Task: estimate the r²SCAN+rVV10 result for the reaction Zr-O + HCl → Zr-Cl + H-O of one molecule with one Zr-O bond in a-ZrO2 (for one representative 2.02 Å Zr–O bond, attacked Zr coordinated by 7 O, leaving O by 3 Zr, at 107° and 145° to the breaking bond) (remark: this method missed its lab check on reaction energies; a learned potential made the glass; other bonds change too; the search is unsure in glasses with a metal; the molecule falls apart with no barrier; the attacked bond doesn't fully break).
Answer: ΔG of reaction at 25 °C, 1 bar per gas 1.62 eV, ΔG of reaction at 400 °C, 1 bar per gas 2.27 eV and ΔG of reaction at 900 °C, 1 bar per gas 3.11 eV

Q: What does r²SCAN+rVV10 give for the reaction Si-O + H2O → Si-OH + H-O of one molecule with one Si-O bond in SiO2 glass of ordinary density modelled by the bond-switching method (attack on Si bonded to 4 O, cleaving one typical 1.62 Å bond to O that bridges 2 Si at 157°) (remark: this method missed its lab check on reaction energies; the glass is a bond-switching model)?
A: The ΔG of reaction at 25 °C, 1 bar per gas is 1.08 eV, the ΔG of reaction at 400 °C, 1 bar per gas is 1.71 eV and the ΔG of reaction at 900 °C, 1 bar per gas is 2.52 eV.

Q: What does r²SCAN+rVV10 give for the reaction Si-F + HCl → Si-Cl + HF of one molecule with one Si-F bond in FSG (SiOF) with 7 at.% F (modeled as Si36F8O68) (at one 1.58 Å Si–F bond selected for a low product energy, attacked Si coordinated by 1 F and 3 O, leaving F by 1 Si) (remark: this method missed its lab check on reaction energies; the glass is a bond-switching model)?
A: The Gibbs energy of reaction Δ_rG (25 °C, by-product as a free gas, all partial pressures 1 bar) is 0.51 eV, the Gibbs energy of reaction Δ_rG (400 °C, by-product as a free gas, all partial pressures 1 bar) is 0.51 eV and the Gibbs energy of reaction Δ_rG (900 °C, by-product as a free gas, all partial pressures 1 bar) is 0.51 eV.

Q: What does r²SCAN+rVV10 give for the reaction Si-H + H2O → Si-OH + H2 of one molecule with one Si-H bond in a-SiN:H with 20 at.% H (Si44N62H26 model) (one site selected for low TS energy, d(Si–H) = 1.49 Å, attacked Si with 1 H and 3 N neighbors, leaving H with 1 Si) (remark: this method missed its lab check on reaction energies; the glass is a bond-switching model)?
A: The Gibbs energy of reaction Δ_rG (25 °C, by-product as a free gas, all partial pressures 1 bar) is -1.40 eV, the Gibbs energy of reaction Δ_rG (400 °C, by-product as a free gas, all partial pressures 1 bar) is -1.27 eV and the Gibbs energy of reaction Δ_rG (900 °C, by-product as a free gas, all partial pressures 1 bar) is -1.13 eV.

Task: estimate the r²SCAN+rVV10 result for the reaction Si-O + CH3OH → Si-OCH3 + H-O of one molecule with one Si-O bond in OSG network (SiCOH) of composition Si27C18O45H54 with 1.5 silicon atoms per CH3 group (attack on Si bonded to 4 O, cleaving one typical 1.62 Å bond to O that bridges 2 Si at 145°) (remark: this method missed its lab check on reaction energies; the glass is a bond-switching model).
Answer: ΔG of reaction at 25 °C, 1 bar per gas 0.62 eV, ΔG of reaction at 400 °C, 1 bar per gas 1.26 eV and ΔG of reaction at 900 °C, 1 bar per gas 2.05 eV

Q: What does r²SCAN+rVV10 give for the reaction Si-CH3 + H2O → Si-OH + CH4 of one molecule with one Si-CH3 bond in organosilicate glass (SiCOH) with CH3/Si = 1/3 (Si30C10O55H30 model) (attack at the Si of one SiO3C1 unit, 1.83 Å bond picked for low saddle-point energy, leaving C attached to 3 H and 1 Si at 110°, 111° and 112° to this bond) (remark: this method missed its lab check on reaction energies; the glass is a bond-switching model)?
A: The Gibbs energy of reaction Δ_rG (25 °C, by-product as a free gas, all partial pressures 1 bar) is -1.25 eV, the Gibbs energy of reaction Δ_rG (400 °C, by-product as a free gas, all partial pressures 1 bar) is -1.19 eV and the Gibbs energy of reaction Δ_rG (900 °C, by-product as a free gas, all partial pressures 1 bar) is -1.10 eV.

Task: estimate the r²SCAN+rVV10 result for the reaction Si-Si + NH3 → Si-NH2 + H-Si of one molecule with one Si-Si bond in amorphous SiOₓ with x = 1.5 (modelled as Si44O66) (at one 2.34 Å bond picked as typical, with the attacked Si bonded to 2 O and 2 Si, and the leaving Si to 4 Si at angles of 96°, 97° and 104° to the bond) (remark: this method missed its lab check on reaction energies; the glass is a bond-switching model).
Answer: ΔG of reaction at 25 °C, 1 bar per gas 1.05 eV, ΔG of reaction at 400 °C, 1 bar per gas 1.69 eV and ΔG of reaction at 900 °C, 1 bar per gas 2.49 eV

Task: estimate the r²SCAN+rVV10 result for the reaction P=O + HF → P(F)-OH of one molecule with one P=O bond in Si32P4O74 model of phosphosilicate glass with one phosphorus atom per eight silicon atoms (at one 1.46 Å bond picked as typical, with the attacked P bonded to 4 O, and the double bond's O to 1 P) (remark: this method missed its lab check on reaction energies; the glass is a bond-switching model).
Answer: ΔG of reaction at 25 °C, 1 bar per gas 0.43 eV, ΔG of reaction at 400 °C, 1 bar per gas 1.02 eV and ΔG of reaction at 900 °C, 1 bar per gas 1.78 eV

Q: What does r²SCAN+rVV10 give for the reaction Si-O + HF → Si-F + H-O of one molecule with one Si-O bond in hydrogen-free silicon oxycarbide glass with 9 atomic percent carbon (simulated as Si42C10O64) (one scissile bond of 1.67 Å selected for a low-lying transition state, with 4 O around the target Si and 2 Si around the leaving O, whose other bond is at 133° to it) (remark: this method missed its lab check on reaction energies; the glass is a bond-switching model)?
A: The ΔG of reaction at 25 °C, 1 bar per gas is -1.33 eV, the ΔG of reaction at 400 °C, 1 bar per gas is -0.78 eV and the ΔG of reaction at 900 °C, 1 bar per gas is -0.07 eV.

Q: What does r²SCAN+rVV10 give for the reaction Si-O + NH3 → Si-NH2 + H-O of one molecule with one Si-O bond in amorphous SiO2 with one OH group per six Si atoms (Si36O75H6 model) (one scissile bond of 1.63 Å selected for a low-lying transition state, with 4 O around the target Si and 2 Si around the leaving O, whose other bond is at 138° to it) (remark: this method missed its lab check on reaction energies; the glass is a bond-switching model)?
A: The ΔG of reaction at 25 °C, 1 bar per gas is 0.52 eV, the ΔG of reaction at 400 °C, 1 bar per gas is 1.13 eV and the ΔG of reaction at 900 °C, 1 bar per gas is 1.89 eV.

Q: What does r²SCAN+rVV10 give for the reaction Hf-O + HF → Hf-F + H-O of one molecule with one Hf-O bond in a-HfO2 (breaking one 2.08 Å bond, chosen for its low saddle-point energy, between an attacked Hf with 6 O ligands and a leaving O linking 3 Hf at 106° and 147° to the bond) (remark: this method missed its lab check on reaction energies; a learned potential made the glass; other bonds change too; the search is unsure in glasses with a metal; the molecule falls apart with no barrier; the attacked bond doesn't fully break)?
A: The ΔG of reaction at 25 °C, 1 bar per gas is -0.60 eV, the ΔG of reaction at 400 °C, 1 bar per gas is 0.00 eV and the ΔG of reaction at 900 °C, 1 bar per gas is 0.78 eV.

Q: What does r²SCAN+rVV10 give for the reaction Si-Si + H2 → Si-H + H-Si of one molecule with one Si-Si bond in a-Si:H (10% H, H12Si108 cell) (selected typical bond: 2.44 Å, target Si coordination: 4 Si, leaving Si coordination: 4 Si, angles to the bond at the leaving atom: 99°, 107°, 132°) (remark: this method missed its lab check on reaction energies; a learned potential made the glass; some cells of the glass have a lower form)?
A: The ΔG of reaction at 25 °C, 1 bar per gas is 1.16 eV, the ΔG of reaction at 400 °C, 1 bar per gas is 1.63 eV and the ΔG of reaction at 900 °C, 1 bar per gas is 2.25 eV.

Task: estimate the r²SCAN+rVV10 result for the reaction Si-O + HF → Si-F + H-O of one molecule with one Si-O bond in amorphous SiOCN with 11% H (modelled as Si40O40N18C10H14) (at one 1.64 Å bond picked for a low product, with the attacked Si bonded to 3 O and 1 C, and the leaving O to 2 Si at an angle of 144° to the bond) (remark: this method missed its lab check on reaction energies; the glass is a bond-switching model).
Answer: ΔG of reaction at 25 °C, 1 bar per gas -0.92 eV, ΔG of reaction at 400 °C, 1 bar per gas -0.37 eV and ΔG of reaction at 900 °C, 1 bar per gas 0.34 eV

Task: estimate the r²SCAN+rVV10 result for the reaction P-O + NH3 → P-NH2 + H-O of one molecule with one P-O bond in borophosphosilicate glass with a 3:2:14 molar ratio of boron to phosphorus to silicon (model composition Si28B6P4O75) (at a 1.58 Å scissile bond chosen as representative, where the attacked phosphorus has 4 O ligands and the leaving oxygen binds 1 B and 1 P at 140° to the bond) (remark: this method missed its lab check on reaction energies; the glass is a bond-switching model; other bonds change too).
Answer: ΔG of reaction at 25 °C, 1 bar per gas 0.37 eV, ΔG of reaction at 400 °C, 1 bar per gas 0.97 eV and ΔG of reaction at 900 °C, 1 bar per gas 1.71 eV

Q: What does r²SCAN+rVV10 give for the reaction Al-O + HF → Al-F + H-O of one molecule with one Al-O bond in amorphous Zr2Al2O7 (at one 2 Å bond picked as typical, with the attacked Al bonded to 6 O, and the leaving O to 2 Al and 1 Zr at angles of 98° and 126° to the bond) (remark: this method missed its lab check on reaction energies; a learned potential made the glass; other bonds change too; the search is unsure in glasses with a metal; the molecule falls apart with no barrier)?
A: The ΔG of reaction at 25 °C, 1 bar per gas is 0.04 eV, the ΔG of reaction at 400 °C, 1 bar per gas is 0.64 eV and the ΔG of reaction at 900 °C, 1 bar per gas is 1.43 eV.

Task: estimate the r²SCAN+rVV10 result for the reaction Si-N + HF → Si-F + H-N of one molecule with one Si-N bond in non-crystalline SiCN hydrogenated to 21 at.% H (cell formula Si46N32C26H28) (single representative site, d(Si–N) = 1.79 Å, attacked Si coordination: 3 N + 1 C, leaving N coordination: 3 Si, ∠Si–N–Si = 116° and 120° to the breaking bond) (remark: this method missed its lab check on reaction energies; the glass is a bond-switching model; this glass's gap and easiest reactions may be those of defects; the attacked bond doesn't fully break).
Answer: ΔG of reaction at 25 °C, 1 bar per gas 0.28 eV, ΔG of reaction at 400 °C, 1 bar per gas 0.89 eV and ΔG of reaction at 900 °C, 1 bar per gas 1.69 eV

Task: estimate the r²SCAN+rVV10 result for the reaction Si-H + H2O → Si-OH + H2 of one molecule with one Si-H bond in non-crystalline SiCN hydrogenated to 39 at.% H (cell formula Si36N22C28H54) (for a single site chosen for its low-energy transition state, bond length 1.5 Å, the Si under attack bound to 1 H, 1 N and 2 C and the departing H to 1 Si) (remark: this method missed its lab check on reaction energies; the glass is a bond-switching model).
Answer: Gibbs energy of reaction Δ_rG (25 °C, by-product as a free gas, all partial pressures 1 bar) -1.18 eV, Gibbs energy of reaction Δ_rG (400 °C, by-product as a free gas, all partial pressures 1 bar) -1.09 eV and Gibbs energy of reaction Δ_rG (900 °C, by-product as a free gas, all partial pressures 1 bar) -1.02 eV

Q: What does r²SCAN+rVV10 give for the reaction Al-O + H2O → Al-OH + H-O of one molecule with one Al-O bond in a-MgAl2O4 (at one 1.84 Å bond of the attacked AlO5 unit, selected for low transition-state energy, the leaving O bound to 2 Al and 1 Mg at 94° and 141° from the bond) (remark: this method missed its lab check on reaction energies; a learned potential made the glass; other bonds change too; the search is unsure in glasses with a metal)?
A: The ΔG of reaction at 25 °C, 1 bar per gas is -0.16 eV, the ΔG of reaction at 400 °C, 1 bar per gas is 0.45 eV and the ΔG of reaction at 900 °C, 1 bar per gas is 1.23 eV.

Q: What does r²SCAN+rVV10 give for the reaction Si-O + HF → Si-F + H-O of one molecule with one Si-O bond in boron-doped amorphous silica (4 B per 15 Si, Si30B8O72 supercell) (attack on Si bonded to 4 O, cleaving one typical 1.61 Å bond to O that bridges 2 Si at 148°) (remark: this method missed its lab check on reaction energies; the glass is a bond-switching model)?
A: The ΔG of reaction at 25 °C, 1 bar per gas is 0.70 eV, the ΔG of reaction at 400 °C, 1 bar per gas is 1.26 eV and the ΔG of reaction at 900 °C, 1 bar per gas is 1.99 eV.

Q: What does r²SCAN+rVV10 give for the reaction In-O + H2O → In-OH + H-O of one molecule with one In-O bond in amorphous In2O3 (at one 2.19 Å bond picked as typical, with the attacked In bonded to 6 O, and the leaving O to 4 In at angles of 98°, 106° and 108° to the bond) (remark: this method missed its lab check on reaction energies; a learned potential made the glass; other bonds change too; the search is unsure in glasses with a metal; the molecule falls apart with no barrier; the attacked bond doesn't fully break; counted from a lower form of the glass)?
A: The ΔG of reaction at 25 °C, 1 bar per gas is 1.32 eV, the ΔG of reaction at 400 °C, 1 bar per gas is 1.96 eV and the ΔG of reaction at 900 °C, 1 bar per gas is 2.79 eV.

Task: estimate the r²SCAN+rVV10 result for the reaction Si-O + HF → Si-F + H-O of one molecule with one Si-O bond in a-MgSiO3 (at a representative 1.7 Å Si–O bond, with the attacked Si coordinated by 4 O, and the leaving O by 2 Si and 1 Mg at 110° and 111° to that bond) (remark: this method missed its lab check on reaction energies; a learned potential made the glass; other bonds change too; the search is unsure in glasses with a metal; the search may have missed a lower form).
Answer: ΔG of reaction at 25 °C, 1 bar per gas -0.46 eV, ΔG of reaction at 400 °C, 1 bar per gas 0.11 eV and ΔG of reaction at 900 °C, 1 bar per gas 0.84 eV

Q: What does r²SCAN+rVV10 give for the reaction Al-O + NH3 → Al-NH2 + H-O of one molecule with one Al-O bond in a-HfAl2O5 (for one representative 1.82 Å Al–O bond, attacked Al coordinated by 5 O, leaving O by 3 Al, at 98° and 132° to the breaking bond) (remark: this method missed its lab check on reaction energies; a learned potential made the glass; other bonds change too; the search is unsure in glasses with a metal; the attacked bond doesn't fully break)?
A: The ΔG of reaction at 25 °C, 1 bar per gas is 2.14 eV, the ΔG of reaction at 400 °C, 1 bar per gas is 2.81 eV and the ΔG of reaction at 900 °C, 1 bar per gas is 3.66 eV.

Task: estimate the r²SCAN+rVV10 result for the reaction Al-N + NH3 → Al-NH2 + H-N of one molecule with one Al-N bond in a-AlN (at one 1.86 Å bond picked for a low product, with the attacked Al bonded to 4 N, and the leaving N to 4 Al at angles of 94°, 101° and 139° to the bond) (remark: this method missed its lab check on reaction energies; a learned potential made the glass; other bonds change too; the search is unsure in glasses with a metal; the attacked bond doesn't fully break; includes a lasting rearrangement of the glass).
Answer: ΔG of reaction at 25 °C, 1 bar per gas -0.13 eV, ΔG of reaction at 400 °C, 1 bar per gas 0.56 eV and ΔG of reaction at 900 °C, 1 bar per gas 1.43 eV

Task: estimate the r²SCAN+rVV10 result for the reaction Si-C + H2 → Si-H + H-C of one molecule with one Si-C bond in amorphous SiBCN network in which 8% of the atoms are hydrogen (simulation cell Si28B24N54C8H10) (for one 1.82 Å bond between the attacked Si (bound to 3 N, 1 C) and the leaving C (bound to 1 B, 2 Si, at 106° and 133° to the bond), selected for a low-energy transition state) (remark: this method missed its lab check on reaction energies; the glass is a bond-switching model; other bonds change too; this glass's gap and easiest reactions may be those of defects; the attacked bond doesn't fully break; counted from a lower form of the glass).
Answer: ΔG of reaction at 25 °C, 1 bar per gas 0.84 eV, ΔG of reaction at 400 °C, 1 bar per gas 1.34 eV and ΔG of reaction at 900 °C, 1 bar per gas 2.02 eV

Q: What does r²SCAN+rVV10 give for the reaction Ta-N + H2O → Ta-OH + H-N of one molecule with one Ta-N bond in a-Ta3N5 (one 1.93 Å bond screened for low saddle-point and product energies, nearest neighbours 6 N for the attacked Ta and 2 Ta for the leaving N, whose bond angle is 145°) (remark: this method missed its lab check on reaction energies; a learned potential made the glass; other bonds change too; the search is unsure in glasses with a metal; the attacked bond doesn't fully break)?
A: The ΔG of reaction at 25 °C, 1 bar per gas is -1.03 eV, the ΔG of reaction at 400 °C, 1 bar per gas is -0.39 eV and the ΔG of reaction at 900 °C, 1 bar per gas is 0.41 eV.

Q: What does r²SCAN+rVV10 give for the reaction Si-O + HF → Si-F + H-O of one molecule with one Si-O bond in organosilicate glass (SiCOH) with CH3/Si = 1 (Si22C22O33H66 model) (single site chosen for a low-energy transition state: bond length 1.63 Å, Si under attack with 3 O and 1 C neighbors, departing O with 2 Si neighbors and a bond angle of 132°) (remark: this method missed its lab check on reaction energies; the glass is a bond-switching model)?
A: The ΔG of reaction at 25 °C, 1 bar per gas is 0.19 eV, the ΔG of reaction at 400 °C, 1 bar per gas is 0.74 eV and the ΔG of reaction at 900 °C, 1 bar per gas is 1.43 eV.

Task: estimate the r²SCAN+rVV10 result for the reaction Hf-N + HF → Hf-F + H-N of one molecule with one Hf-N bond in a-Hf2Si2O5N2 (one representative site: d(Hf–N) = 2.22 Å, attacked Hf neighbors 3 O + 4 N, leaving N neighbors 4 Hf, ∠Hf–N–Hf = 94°, 112°, 113° from this bond) (remark: this method missed its lab check on reaction energies; a learned potential made the glass; other bonds change too; the search is unsure in glasses with a metal; the molecule splits at another bond first; the attacked bond doesn't fully break).
Answer: ΔG of reaction at 25 °C, 1 bar per gas -0.27 eV, ΔG of reaction at 400 °C, 1 bar per gas 0.31 eV and ΔG of reaction at 900 °C, 1 bar per gas 1.06 eV

Task: estimate the r²SCAN+rVV10 result for the reaction Si-CH3 + HF → Si-F + CH4 of one molecule with one Si-CH3 bond in hydrogenated amorphous silicon carbide (SiC:H) with 42% H (modelled as Si40C44H60) (at one 1.89 Å bond picked for a low product, with the attacked Si bonded to 4 C, and the leaving C to 3 H and 1 Si at angles of 104°, 109° and 122° to the bond) (remark: this method missed its lab check on reaction energies; the glass is a bond-switching model).
Answer: Gibbs energy of reaction Δ_rG (25 °C, by-product as a free gas, all partial pressures 1 bar) -1.84 eV, Gibbs energy of reaction Δ_rG (400 °C, by-product as a free gas, all partial pressures 1 bar) -1.82 eV and Gibbs energy of reaction Δ_rG (900 °C, by-product as a free gas, all partial pressures 1 bar) -1.76 eV

Task: estimate the r²SCAN+rVV10 result for the reaction Si-N + H2O → Si-OH + H-N of one molecule with one Si-N bond in amorphous Si4O5N2 (at one 1.73 Å bond picked as typical, with the attacked Si bonded to 2 O and 2 N, and the leaving N to 3 Si at angles of 131° and 131° to the bond) (remark: this method missed its lab check on reaction energies; a learned potential made the glass; the attacked bond doesn't fully break).
Answer: ΔG of reaction at 25 °C, 1 bar per gas 0.79 eV, ΔG of reaction at 400 °C, 1 bar per gas 1.43 eV and ΔG of reaction at 900 °C, 1 bar per gas 2.25 eV

Q: What does r²SCAN+rVV10 give for the reaction La-O + HF → La-F + H-O of one molecule with one La-O bond in amorphous LaAlO3 (at one 2.59 Å bond picked as typical, with the attacked La bonded to 7 O, and the leaving O to 1 Al and 3 La at angles of 92°, 99° and 102° to the bond) (remark: this method missed its lab check on reaction energies; a learned potential made the glass; other bonds change too; the search is unsure in glasses with a metal; the molecule falls apart with no barrier)?
A: The ΔG of reaction at 25 °C, 1 bar per gas is -0.15 eV, the ΔG of reaction at 400 °C, 1 bar per gas is 0.44 eV and the ΔG of reaction at 900 °C, 1 bar per gas is 1.19 eV.

Q: What does r²SCAN+rVV10 give for the reaction Si-Si + H2O → Si-OH + H-Si of one molecule with one Si-Si bond in Si-rich hydrogenated amorphous silicon nitride (a-SiN:H, 13 at.% H, Si52N56H16 supercell) (at one 2.37 Å bond picked for a low product, with the attacked Si bonded to 3 N and 1 Si, and the leaving Si to 3 N and 1 Si at angles of 98°, 98° and 117° to the bond) (remark: this method missed its lab check on reaction energies; the glass is a bond-switching model)?
A: The ΔG of reaction at 25 °C, 1 bar per gas is -2.53 eV, the ΔG of reaction at 400 °C, 1 bar per gas is -1.89 eV and the ΔG of reaction at 900 °C, 1 bar per gas is -1.08 eV.

Task: estimate the r²SCAN+rVV10 result for the reaction Si-O + H2O → Si-OH + H-O of one molecule with one Si-O bond in amorphous Si40O70 cell representing SiOₓ at x = 1.75 (attack on Si bonded to 4 O, cleaving one typical 1.62 Å bond to O that bridges 2 Si at 125°) (remark: this method missed its lab check on reaction energies; the glass is a bond-switching model).
Answer: ΔG of reaction at 25 °C, 1 bar per gas 1.12 eV, ΔG of reaction at 400 °C, 1 bar per gas 1.74 eV and ΔG of reaction at 900 °C, 1 bar per gas 2.53 eV